Computed values

zinc-blende GaAs [F-43m, cubic], Sn_As, charge -1 / DFT (r2SCAN) / off-center displacement of Sn: 0.00 Å